First-principles data

With HSE, we obtain for a vacancy on the magnesium sublattice next to the hydrogen interstitial in MgO [Fm-3m] (lowest-energy structure taken separately for each charge) (remark: not checked against measurements) an ε(+/0) − Ev of 0.24 eV, a dε(+1/0)/dP, referenced to the VBM of -5 meV/GPa and a pressure coefficient of the (+1/0) transition level relative to the conduction band, as depth below the CBM of 70 meV/GPa.
With HSE, we obtain for Pd on Hf's site in HfO2 [Pca21] (remark: less sure for a partly filled d or f shell; the host's gap may be too narrow) an ε(2−/3−) − Ev of 3.92 eV, an Ec − ε(2−/3−) of 2.16 eV, an ε(3−/4−) − Ev of 4.57 eV and an Ec − ε(3−/4−) of 1.51 eV.
Calculations on oxygen-site hydrogen in corundum (Al2O3) with HSE (remark: the carriers may be the host's own; the host's gap may be too narrow; this method missed its lab check) yield an ε(+/−) − Ev of 6.98 eV and an Ec − ε(+/−) of 1.13 eV.
With dielectric-dependent range-separated hybrid r2SCAN, we obtain for In_Se in free-standing monolayer InSe (remark: the defect holds the carrier little better than the perfect sheet does; the same atoms are lower as another defect; a charge is only barely stable; such values missed their lab check) an ε(2+/+) − Ev of 0.26 eV, an Ec − ε(2+/+) of 2.92 eV and a Fermi-level position of the +2/+1 charge-state transition, with the vacuum level as zero of -6.69 eV.
Calculations on the tantalum interstitial in ZB InP with DD-RSH-CAM + a hydrogenic model with r2SCAN's band mass (remark: a lower state may be missing; spin-orbit coupling matters here, and is left out; less sure for a partly filled d or f shell; this method missed its lab check) yield an ε(+/0) − Ev of 1.45 eV and an Ec − ε(+/0) of 0.00 eV.
With r2SCAN with HSE06 band edges, we obtain for oxygen-site phosphorus in ZnInGaO4 [R3m] (3a site, CN = 3 (Ga), d_avg = 1.91 Å) (remark: a lower state may be missing; a charge may not be stable; the host's gap may be too narrow; this method missed its lab check) an ε(+/−) − Ev of 2.96 eV and an Ec − ε(+/−) of 0.06 eV.
With r2SCAN+rVV10 on r2SCAN geometries, we obtain for an extra Ca atom in hydrogenated amorphous silicon carbide (SiC:H) with 42% H (ground-state site in each structural model, averaged over models) (remark: not checked against measurements; the glass is a bond-switching model; a charge between them is left out, as it didn't stay on the guest) an ε(2+/0) − Ev of 0.99 eV.
Calculations on interstitial F in MgAl2O4 spinel [Fd-3m] with HSE (remark: a lower state may be missing; the host's gap may be too narrow; the guest may have taken a host atom's site; this method missed its lab check) yield an ε(+/−) − Ev of 2.75 eV and an Ec − ε(+/−) of 4.43 eV.
Calculations on a vacancy of Sn in free-standing monolayer SnSe (puckered) with HSE (remark: depends on the cell's size; one charge is never the lowest in HSE06 (negative U); an unsure charge correction; such values missed their lab check) yield an ε(2+/+) − Ev of -0.04 eV, an Ec − ε(2+/+) of 1.64 eV and a Fermi-level position of the +2/+1 charge-state transition, with the vacuum level as zero of -4.82 eV.
Calculations on Ti on Hf's site in free-standing monolayer 1T-HfS2 with rev-vdW-DF2 (remark: such values missed their lab check) yield an ε(−/2−) − Ev of 1.77 eV, an Ec − ε(−/2−) of -0.54 eV and a Fermi-level position of the -1/-2 charge-state transition, with the vacuum level as zero of -4.75 eV.
Calculations on O on Sb's site in free-standing monolayer antimonene (buckled honeycomb) with HSE (remark: such values missed their lab check) yield an ε(0/−) − Ev of 1.34 eV, an Ec − ε(0/−) of 0.46 eV and a Fermi-level position of the 0/-1 charge-state transition, with the vacuum level as zero of -3.90 eV.
With rev-vdW-DF2, we obtain for free-standing 1T-SnS2 monolayer with P at the S site (remark: one charge is never the lowest in HSE06 (negative U); such values missed their lab check) an ε(+/0) − Ev of 0.90 eV, an Ec − ε(+/0) of 0.58 eV, a Fermi-level position of the +1/0 charge-state transition, with the vacuum level as zero of -6.04 eV, an ε(0/−) − Ev of 0.76 eV, an Ec − ε(0/−) of 0.73 eV and a Fermi-level position of the 0/-1 charge-state transition, with the vacuum level as zero of -6.19 eV.
Calculations on silicon-site nickel in zinc-blende SiC with DD-RSH-CAM (remark: less sure for a partly filled d or f shell; this method missed its lab check) yield an ε(+/0) − Ev of 0.52 eV, an Ec − ε(+/0) of 1.93 eV, an ε(0/−) − Ev of 0.88 eV, an Ec − ε(0/−) of 1.56 eV, an ε(−/2−) − Ev of 2.08 eV and an Ec − ε(−/2−) of 0.36 eV.
With rev-vdW-DF2, we obtain for a vacancy of W in free-standing monolayer WS2 (2H) under 2% biaxial compression (remark: such values missed their lab check) an ε(−/2−) − Ev of 2.10 eV, an Ec − ε(−/2−) of -0.23 eV and a Fermi-level position of the -1/-2 charge-state transition, with the vacuum level as zero of -3.74 eV.
Calculations on dysprosium-site calcium in cubic Dy2O3 (8a site, CN = 6 (O), d_avg = 2.28 Å) with DD-RSH-CAM (remark: a lower state may be missing; a charge may not be stable; the carriers may be the host's own; the host's gap may be too wide; this method missed its lab check; 4f levels left out) yield an ε(2+/+) − Ev of 1.28 eV, an Ec − ε(2+/+) of 5.46 eV, an ε(+/0) − Ev of 1.32 eV and an Ec − ε(+/0) of 5.42 eV.
Calculations on Sn on Se's site in free-standing monolayer 2H-MoSe2 with r2SCAN+rVV10 + spin-orbit coupling (remark: such values missed their lab check) yield an ε(−/2−) − Ev of 1.84 eV, an Ec − ε(−/2−) of -0.38 eV and a Fermi-level position of the -1/-2 charge-state transition, with the vacuum level as zero of -3.64 eV.
With DD-RSH-CAM, we obtain for zinc-site phosphorus in zinc-blende ZnSe [F-43m] an ε(+/0) − Ev of 1.88 eV, an Ec − ε(+/0) of 1.21 eV, an ε(0/−) − Ev of 2.46 eV and an Ec − ε(0/−) of 0.62 eV. In experiments on ZnSe (F-43m), the defect level above the valence band is 600 meV (for P, deep acceptor level) and the defect level above the valence band is 85 meV (for P, acceptor, shallower of two listed levels).
With r2SCAN+rVV10 with HSE06 band edges, we obtain for the silicon interstitial in cristobalite-like GeSe2 [I-42d] (remark: a lower state may be missing) an ε(2+/+) − Ev of 0.79 eV, an Ec − ε(2+/+) of 1.59 eV, an ε(+/0) − Ev of 1.04 eV, an Ec − ε(+/0) of 1.34 eV, an ε(0/−) − Ev of 1.39 eV and an Ec − ε(0/−) of 0.99 eV.
With r2SCAN+rVV10 with HSE06 band edges, we obtain for the molybdenum interstitial in In3AlAs4 [P-43m] (ordered phase of the alloy) (remark: a lower state may be missing; spin-orbit coupling matters here, and is left out; less sure for a partly filled d or f shell; a charge may not be stable; an unsure finite-size correction) an ε(3+/2+) − Ev of 0.18 eV and an Ec − ε(3+/2+) of 0.86 eV.
With G0W0@r2SCAN + r2SCAN relaxation energies, we obtain for As on Si's site in beta-Si3N4 [P63/m] (remark: the host's gap may be too narrow; not converged with the cell's size; not checked against measurements) an ε(+/−) − Ev of 3.45 eV.
With r2SCAN with HSE06 band edges, we obtain for yttrium-site copper in YAl3N4 [Cm] (ordered phase of the alloy) (remark: less sure for a partly filled d or f shell; the host's gap may be too narrow; this method missed its lab check) an ε(2+/0) − Ev of 0.85 eV, an Ec − ε(2+/0) of 2.86 eV, an ε(0/−) − Ev of 1.80 eV, an Ec − ε(0/−) of 1.91 eV, an ε(−/2−) − Ev of 2.95 eV and an Ec − ε(−/2−) of 0.76 eV.
Calculations on a vacancy of Mo in free-standing monolayer MoS2 (2H) under 2% biaxial compression with HSE (remark: such values missed their lab check) yield an ε(+/0) − Ev of 0.15 eV, an Ec − ε(+/0) of 2.35 eV, a Fermi-level position of the +1/0 charge-state transition, with the vacuum level as zero of -6.14 eV, an ε(0/−) − Ev of 1.31 eV, an Ec − ε(0/−) of 1.19 eV and a Fermi-level position of the 0/-1 charge-state transition, with the vacuum level as zero of -4.98 eV.
With DD-PBE0 on r2SCAN geometries, we obtain for an additional yttrium atom in the amorphous Si4O5N2 matrix (ground-state site in each structural model, averaged over models) (remark: not checked against measurements; a learned potential made the glass) an ε(3+/+) − Ev of 2.69 eV.
With r2SCAN with HSE06 band edges, we obtain for germanium-site platinum in GeSi3 [P-4m2] (ordered phase of the alloy) (remark: spin-orbit coupling matters here, and is left out; less sure for a partly filled d or f shell; a charge may not be stable; this method missed its lab check) an ε(0/−) − Ev of 0.88 eV and an Ec − ε(0/−) of 0.05 eV.